Crystal, Symmetry, Case, Theory, Remark, Result
extra Au atom in organosilicate glass (SiCOH) with CH₂ as a quarter of its bridges, -, averaged over cells with only the lowest-energy site of each counted, DD-PBE0 on r2SCAN geometries, not checked against measurements; the glass is a bond-switching model; this method may prefer other sites, (+3/+1) CTL above the VBM 1.47 eV; (+1/0) CTL above the VBM 4.26 eV
zinc blende GaP, No. 216, "Sn interstitial migration, path: the lowest for long-range travel, charge +2", GGA-PBEsol, a rival form or path lies close; not checked against measurements, "lowest principal value of the migration dipole tensor, P_saddle − ⟨P_ground⟩ with the ground state averaged over its orientations (positive when it dilates the lattice) -3.8 eV; middle eigenvalue of ΔP = P_saddle − ⟨P_ground state⟩, with ⟨ ⟩ the average over orientations (positive for lattice expansion) -1.8 eV; maximum eigenvalue of the elastic dipole difference P_saddle − ⟨P_gs⟩, with ⟨ ⟩ the average over orientations (positive = expansive) 2.9 eV"
a vacancy of O at the 180° domain wall on (100) in polar orthorhombic (Pca21) ZrO2, -, "with the tetragonal pattern reversed and the polar layers in register, charge 0, defect at (0.25, 0.25, 0.25) of the non-polar parent's cell, 4-fold O site, one defect per 51 Å² of wall, wall moving with oxygen crossing the cation plane", HSE06 on r2SCAN+rVV10 geometries, not checked against measurements, "migration barrier for the domain-wall step through the defect, easier direction 0.061 eV; activation energy of the single wall step that crosses the defect, taken in the harder direction 0.182 eV; overall barrier to wall passage through the defect, lower-barrier direction 0.197 eV; highest overall energy barrier for domain-wall motion past the defect in the harder direction 0.201 eV; domain-wall propagation barrier in the absence of the defect, at equal wall area 0.079 eV"
amorphous indium gallium zinc oxide with an atomic ratio of In:Ga:Zn = 2:1:3, -, "In atom (bonded to 5 O; 3.99 Å from the defect) at interstitial H (charge +1; as a hydroxyl; nearest metals Zn at 2.3 Å, Zn at 2.5 Å, Zn at 2.5 Å, Zn at 2.6 Å and Ga at 2.8 Å)", LAK on r2SCAN geometries, "such values missed their lab check, which had only other elements; a learned potential made the glass", C_Q (e²qQ/h) of ¹¹⁵In 203 MHz
Si2N2O on Si(001), -, "Si atom (bonded to 1 H at 1.47 Å, 1 O at 1.66 Å and 2 N at 1.70 to 1.71 Å; 2.1 Å from the defect's centre; 3.5 Å into the amorphous Si2N2O from the interface) at an N vacancy (charge 0; spin moment 1 μB; 2.7 Å into the amorphous Si2N2O from the interface) in a stack", HSE, one small model of the interface; atoms move off their sites, ground-state IAO charge of Si 1.37 e
reaction Ru(CH2CHCH2)2(cod)* → Ru(CH2CHCH2)2* + cod* on Ru(0001) precovered with 10.1 H per nm², -, "1.59 nm² cell, cod: 1,5-cyclooctadiene", RPBE//rev-vdW-DF2, the search may have missed a lower arrangement of the layer; DFT didn't follow the whole path; the clean surface's value is doubtful; it binds differently on the clean surface, "ΔΔE_TS (covered − clean, each vs. gas phase) 0.32 eV"
glassy In₂O₃, -, "O atom (bonded to 3 In at 2.01 to 2.11 Å), sample 7, generated by quenching, no defect introduced", LAK on r2SCAN geometries, such values missed their lab check; a learned potential made the glass, ¹⁷O quadrupole coupling constant (C_Q) 4.60 MHz
α-GaN, -, "S_N-Li_Ga associate, spin-polarized, total moment 1 μB at charge state 0 and 0 μB at charge state -1", HSE, such values missed their lab check, "ħω_eff, charge state q = 0, along the 0/-1 configuration coordinate 35 meV; ΔE_rel at q = -1, initial geometry q = 0 0.73 eV; Huang-Rhys parameter for charge state -1, from the relaxed geometry of charge state 0 16; ħω_eff, charge state q = -1, along the 0/-1 configuration coordinate 41 meV; PL FWHM (0 K, electron capture, initial charge 0) 0.45 eV"